DFT results

crystal; space group; theory; remark; top zone-centre optical mode [cm⁻¹]
Ca2CdSe2F2; #115; r2SCAN; without LO-TO splitting; 336